compound; system; method; remark; result
bilayer of α-In2Se3-type Ga2S3 (fourfold side up) on α-In2Se3-type Ga2S3 (fourfold side down) sliding from AbBcA BcAaB to AbBcA CaBbC stacking; bottom-up stacking notation, uppercase anions; rev-vdW-DF2; "not checked against measurements; sensitive to the choice of valence shells; a change to the β form may be easier than sliding"; "sliding barrier (out of AbBcA BcAaB stacking) 20.77 meV per unit cell; sliding barrier per area (out of AbBcA BcAaB stacking) 1.834 meV/Å²; sliding barrier (out of AbBcA CaBbC stacking) 11.05 meV per unit cell"
a bilayer of α-In2Se3-type Ga2Se3 (fourfold side up) on α-In2Se3-type Ga2Se3 (fourfold side down) sliding from AbBcA BcAaB to AbBcA CaBbC stacking; sites lettered from the bottom, anions in capitals; rev-vdW-DF2; "not checked against measurements; sensitive to the choice of valence shells; a change to the β form may be easier than sliding"; "sliding barrier (out of AbBcA BcAaB stacking) 27.34 meV per unit cell; sliding barrier per area (out of AbBcA BcAaB stacking) 2.177 meV/Å²; sliding barrier (out of AbBcA CaBbC stacking) 10.66 meV per unit cell"
a bilayer of WSSe (S-W-Se from the bottom) sliding from AbA BcB to AbA CaC stacking; sites lettered from the bottom, anions in capitals; r²SCAN+rVV10; not checked against measurements; "sliding barrier (out of AbA CaC stacking) 11.38 meV per unit cell; peak interlayer shear stress (out of AbA BcB stacking) 477 MPa"
parallel-stacked bilayer WSe2 along the AbA BcB → AbA CaC sliding path; 4 GPa pressure applied perpendicular to the layers, first letter is the lowest site, anion sites in capitals; rev-vdW-DF2; "not checked against measurements; sensitive to the choice of valence shells"; "sliding barrier 41.88 meV per unit cell; sliding barrier per area 4.444 meV/Å²; peak interlayer shear stress 1172 MPa"
antiparallel PtSe2-on-ZrS2 bilayer along the AbC AcB → AbC BaC sliding path; stacking order: bottom → top, anions: uppercase, in-plane lattices: strained to match; r²SCAN+rVV10; not checked against measurements; "sliding barrier (out of AbC AcB stacking) 22.63 meV per unit cell; sliding barrier per area (out of AbC AcB stacking) 1.928 meV/Å²; sliding barrier (out of AbC BaC stacking) 6.90 meV per unit cell; peak interlayer shear stress (out of AbC AcB stacking) 384 MPa"
an antiparallel bilayer of boron phosphide on WS2 sliding from AbA Ba to AbA Cb stacking; sites lettered from the bottom, anions in capitals, strained to a common lattice; r²SCAN+rVV10; not checked against measurements; "sliding barrier (out of AbA Cb stacking) 24.90 meV per unit cell; sliding barrier per area (out of AbA Cb stacking) 2.833 meV/Å²; sliding barrier (out of AbA Ba stacking) 0.28 meV per unit cell; peak interlayer shear stress (out of AbA Cb stacking) 519 MPa"
monolayer α-In2Se3 (tetrahedral side down) sliding over monolayer α-In2Se3 (tetrahedral side up) from the AcBbA BcCaB to the AcBbA CaAbC configuration; biaxially strained by -1%, stacking written from the bottom layer up, anion sites capitalized; DFT-LDA; "not checked against measurements; a layer's own planes slip at some shifts, so it may keep its form only by symmetry; a change to the β form may be easier than sliding"; "sliding barrier 19.86 meV per unit cell; sliding barrier per area 1.476 meV/Å²"
an antiparallel bilayer of SnS2 on H-MoTe2 sliding from AbA BaC to AbA CbA stacking; sites lettered from the bottom, anions in capitals, strained to a common lattice; r²SCAN+rVV10; not checked against measurements; "sliding barrier (out of AbA BaC stacking) 23.20 meV per unit cell; sliding barrier per area (out of AbA BaC stacking) 2.076 meV/Å²; sliding barrier (out of AbA CbA stacking) 12.78 meV per unit cell; peak interlayer shear stress (out of AbA BaC stacking) 467 MPa"
antiparallel bilayer PtSe2 sliding from AbC AcB to AbC BaC stacking; 2 GPa pressure applied perpendicular to the layers, first letter is the lowest site, anion sites in capitals; optB86b-vdW; "not checked against measurements; sensitive to the choice of valence shells"; "sliding barrier 50.29 meV per unit cell; sliding barrier per area 4.220 meV/Å²; peak interlayer shear stress 988 MPa"
antiparallel bilayer HfSe2 sliding from AbC AcB to AbC BaC stacking; 4 GPa pressure applied perpendicular to the layers, first letter is the lowest site, anion sites in capitals; optB86b-vdW; "not checked against measurements; sensitive to the choice of valence shells"; "sliding barrier 36.84 meV per unit cell; sliding barrier per area 3.060 meV/Å²; peak interlayer shear stress 712 MPa"
antiparallel bilayer of PtSe2 on GaSe sliding from AbbA BaC to AbbA CbA stacking; stacking order: bottom → top, anions: uppercase, in-plane lattices: strained to match; r²SCAN+rVV10; not checked against measurements; "sliding barrier (out of AbbA BaC stacking) 16.27 meV per unit cell; sliding barrier per area (out of AbbA BaC stacking) 1.359 meV/Å²; sliding barrier (out of AbbA CbA stacking) 15.32 meV per unit cell"
bilayer of α-In2Se3-type In2S3 (fourfold side down) sliding from AbBcA BcCaB to AbBcA CaAbC stacking; bottom-up stacking notation, uppercase anions; rev-vdW-DF2; "not checked against measurements; rough, as the gap is nearly or fully closed; a layer's own planes slip at some shifts, so it may keep its form only by symmetry; sensitive to the choice of valence shells; a change to the β form may be easier than sliding"; "sliding barrier (out of AbBcA BcCaB stacking) 23.49 meV per unit cell; sliding barrier per area (out of AbBcA BcCaB stacking) 1.792 meV/Å²; sliding barrier (out of AbBcA CaAbC stacking) 18.49 meV per unit cell"